DFT results

We ran PW91 on RuCoSi₂ in No. 123 (at 12 GPa) and found that its volume is 11.3 Å³/atom.
We ran r²SCAN on CuCdGaO₃ in No. 156 and found that its formation energy is -1.17 eV/atom.
We ran PBE on ReAg in No. 65 and found that its volume is 16.3 Å³/atom.
We ran PBEsol on ZrMoO₅ in No. 6 (remark: doubtful) and found that its mean electronic relative permittivity is 6.323 and its long-wavelength refractive index (mean over directions) is 2.515.
When TaTiN₂ in No. 187 is calculated with MACE-MPA-0 (machine-learned potential) (remark: without LO-TO splitting), the highest zone-center phonon is 541 cm-1.
We ran rVV10 on GaAlB₂N₄ in No. 25 and found that its volume is 11.3 Å³/atom.
When YRh₃C in No. 221 (+1.5% [111] uniaxial strain) is calculated with PBEsol, the energy relative to the unstrained cell is 2.199 meV/atom and the uniaxial stress, positive in tension is 3.433 GPa.
When carobbiite (potassium fluoride) ((111) biaxial strain, ε = +1.2%) is calculated with PBE+D3(BJ), the energy relative to the unstrained cell is 0.533 meV/atom and the mean in-plane stress, positive in tension is 0.589 GPa.
When MnCrO₃ in No. 146 is calculated with PET-OMat-S (machine-learned potential), the lowest optical phonon at the zone centre (negative if imaginary) is 160.0 cm⁻¹.
When Pb3Zn3S5Se in P3m1 is calculated with MACE-MPA-0 (machine-learned potential), the formation energy is -0.53 eV/atom.
When PbCdSn2S4 in C2/m (-1.5% biaxial strain in the (100) plane) is calculated with PBEsol, the lattice constant a is 13.49 Å, the lattice constant b is 3.990 Å, the lattice constant c is 6.968 Å, the density is 6.164 g/cm³, the mean distance to the nearest neighbour is 2.768 Å and the shortest distance from Cd to its first shell of neighbours is 2.740 Å.
We ran r²SCAN on Mn₃InC in No. 221 and found that its density of states within about 0.2 eV of the Fermi level is 0.503 states/eV per atom, its spin polarisation near the Fermi level is -26.48 % and its largest spin moment on one atom is 3.036 μB.